Calculated properties

Co3Ge2 in P-6m2, (11-20)-oriented surface, slab thickness = 5.8 Å by PBEsol → mean NN distance 2.353 Å, slab thickness between the outermost nuclei 4.275 Å, shortest interatomic distance 2.272 Å
Ti2CN in Pmmn, (010) surface, 6.4 Å film by PBEsol → mean NN distance 2.075 Å, slab thickness between the outermost nuclei 4.361 Å, shortest interatomic distance 2.007 Å